a-InGaZnO$_{4}$ obtained at a quenching rate of 3 K ps⁻¹, O atom (bonded to 3 In; 3.87 Å from the defect) at interstitial H (charge -1; as H on metal; nearest metals Ga at 1.6 Å, Zn at 1.8 Å, Zn at 2.5 Å, Ga at 2.6 Å and Zn at 2.7 Å); r2SCAN meta-GGA (remark: such values missed their lab check; a learned potential made the glass; usually not the lowest form at this charge); ¹⁷O NMR quadrupolar coupling parameter C_Q: 3.77 MHz; asymmetry parameter η of the electric field gradient tensor: 0.40
amorphous In-Ga-Zn oxide (In:Ga:Zn = 1:3:6), O atom (bonded to 2 Ga and 1 Zn at 1.83 to 1.91 Å), defect-free, quenched sample 1; r²SCAN with semicore states (remark: such values missed their lab check; a learned potential made the glass); ¹⁷O NMR quadrupolar coupling parameter C_Q: 4.73 MHz
amorphous multicomponent oxide with In, Ga and Zn cations in a mole ratio of 2:1:1, O atom (bonded to 2 In and 2 Zn; 3.06 Å from the defect) at an O vacancy (charge 0; the missing O was bonded to 1 In, 1 Ga and 1 Zn; nearest metals Ga at 1.5 Å, In at 1.7 Å, Zn at 2.0 Å, Ga at 3.1 Å and Zn at 3.5 Å); LAK on r²SCAN geometries (remark: such values missed their lab check; a learned potential made the glass); ¹⁷O NMR quadrupolar coupling parameter C_Q: -1.61 MHz
amorphous multicomponent oxide with In, Ga and Zn cations in a mole ratio of 4:2:3, O atom (bonded to 3 In; 3.92 Å from the defect) at an O vacancy holding one H (charge +1; as H on metal; the missing O was bonded to 3 In; nearest metals In at 2.0 Å, In at 2.2 Å, In at 2.2 Å, Ga at 3.0 Å and Zn at 3.1 Å); LAK on r²SCAN geometries (remark: such values missed their lab check; a learned potential made the glass); ¹⁷O NMR quadrupolar coupling parameter C_Q: 5.71 MHz
amorphous multicomponent oxide with In, Ga and Zn cations in a mole ratio of 2:1:2, O atom (bonded to 2 In and 1 Ga at 1.79 to 2.24 Å), quenched structure 3, no defects; HSE06 on r²SCAN geometries (remark: such values missed their lab check; a learned potential made the glass); ¹⁷O NMR quadrupolar coupling parameter C_Q: 4.52 MHz
amorphous multicomponent oxide with In, Ga and Zn cations in a mole ratio of 1:1:4, O atom (bonded to 4 Zn; 3.64 Å from the defect) at an O vacancy holding one H (charge -1; as H on metal; the missing O was bonded to 1 Ga and 2 Zn; nearest metals Ga at 1.9 Å, Zn at 2.0 Å, Zn at 2.5 Å, Zn at 3.5 Å and Zn at 3.6 Å); r2SCAN meta-GGA (remark: such values missed their lab check; a learned potential made the glass; metals trap two of the electrons, and in HSE06 such forms are almost never as stable as charge +1; includes a lasting rearrangement of the glass); ¹⁷O NMR quadrupolar coupling parameter C_Q: 2.81 MHz; asymmetry parameter η of the electric field gradient tensor: 0.79
In$_{2}$O$_{3}$ in the amorphous state, O atom (bonded to 3 In; 3.57 Å from the defect) at interstitial H (charge +1; as a hydroxyl; nearest metals In at 2.7 Å, In at 2.8 Å, In at 3.1 Å, In at 3.2 Å and In at 3.2 Å); LAK on r²SCAN geometries (remark: such values missed their lab check; a learned potential made the glass; includes a lasting rearrangement of the glass); ¹⁷O NMR quadrupolar coupling parameter C_Q: 4.25 MHz
amorphous oxide of In and Zn in the atomic ratio 1:3, O atom (bonded to 2 In and 2 Zn; 2.47 Å from the defect) at an O vacancy holding two H (charge 0; as two H on metals; the missing O was bonded to 3 In and 1 Zn; nearest metals In at 2.1 Å, Zn at 2.1 Å, In at 2.2 Å, In at 2.6 Å and Zn at 2.9 Å); LAK on r²SCAN geometries (remark: such values missed their lab check; a learned potential made the glass); ¹⁷O NMR quadrupolar coupling parameter C_Q: 2.82 MHz
amorphous multicomponent oxide with In, Ga and Zn cations in a mole ratio of 2:1:3, O atom (bonded to 1 In and 3 Zn; 3.59 Å from the defect) at an O vacancy (charge +2; the missing O was bonded to 1 In, 1 Ga and 2 Zn; nearest metals Zn at 2.1 Å, Zn at 2.2 Å, In at 2.4 Å, Ga at 2.5 Å and In at 3.0 Å); HSE06 on r²SCAN geometries (remark: such values missed their lab check; a learned potential made the glass); ¹⁷O NMR quadrupolar coupling parameter C_Q: -1.72 MHz
amorphous oxide of In and Zn in the atomic ratio 1:1, O atom (bonded to 3 In and 1 Zn; 3.83 Å from the defect) (the higher in coupling of 2 such) at an O vacancy (charge +2; the missing O was bonded to 4 In; nearest metals In at 1.8 Å, In at 2.3 Å, In at 2.7 Å, In at 2.7 Å and In at 3.4 Å); r2SCAN meta-GGA (remark: such values missed their lab check; a learned potential made the glass; the structure isn't a minimum in HSE06; includes a lasting rearrangement of the glass; the sign means little, as η is near 1); ¹⁷O NMR quadrupolar coupling parameter C_Q: -2.07 MHz; asymmetry parameter η of the electric field gradient tensor: 0.99
amorphous Ga2O3, O atom (bonded to 3 Ga; 2.53 Å from the defect) at an O vacancy (charge +2; the missing O was bonded to 3 Ga; nearest metals Ga at 2.4 Å, Ga at 2.5 Å, Ga at 2.6 Å, Ga at 3.5 Å and Ga at 3.5 Å); r2SCAN meta-GGA (remark: such values missed their lab check; a learned potential made the glass; includes a lasting rearrangement of the glass); ¹⁷O NMR quadrupolar coupling parameter C_Q: 6.19 MHz; asymmetry parameter η of the electric field gradient tensor: 0.58
amorphous multicomponent oxide with In, Ga and Zn cations in a mole ratio of 1:3:2, O atom (bonded to 1 In, 1 Ga and 1 Zn; 2.63 Å from the defect) at an O vacancy holding one H (charge +1; as H on metal; the missing O was bonded to 1 In, 1 Ga and 2 Zn; nearest metals Ga at 1.7 Å, Zn at 2.1 Å, Zn at 2.3 Å, In at 2.8 Å and Ga at 3.5 Å); r2SCAN meta-GGA (remark: such values missed their lab check; a learned potential made the glass); ¹⁷O NMR quadrupolar coupling parameter C_Q: 5.33 MHz; asymmetry parameter η of the electric field gradient tensor: 0.58
amorphous oxide of Ga and Zn in the atomic ratio 5:1, O atom (bonded to 3 Ga; 2.40 Å from the defect) at interstitial H (charge -1; as H on metal; nearest metals Ga at 1.5 Å, Ga at 2.0 Å, Ga at 3.2 Å, Zn at 3.3 Å and Ga at 3.6 Å); LAK on r²SCAN geometries (remark: such values missed their lab check; a learned potential made the glass; usually not the lowest form at this charge; includes a lasting rearrangement of the glass); ¹⁷O NMR quadrupolar coupling parameter C_Q: 5.60 MHz
amorphous oxide of In and Ga in the atomic ratio 1:1, O atom (bonded to 3 In; 3.05 Å from the defect) at an O vacancy holding two H (charge +2; as one H on metal and a hydroxyl; the missing O was bonded to 1 In and 2 Ga; nearest metals Ga at 1.8 Å, Ga at 1.9 Å, In at 2.4 Å, Ga at 3.4 Å and In at 3.8 Å); r2SCAN meta-GGA (remark: such values missed their lab check; a learned potential made the glass; the sign means little, as η is near 1); ¹⁷O NMR quadrupolar coupling parameter C_Q: 3.62 MHz; asymmetry parameter η of the electric field gradient tensor: 0.90